DFT results

Q: What does r²SCAN+rVV10 give for CdGaSbS (space group Pmn21)?
A: The density ρ is 5.24 g/cm^3, the energy relative to the most stable decomposition products is 17 meV atom⁻¹ and the cohesive energy per atom is 3.04 eV atom⁻¹.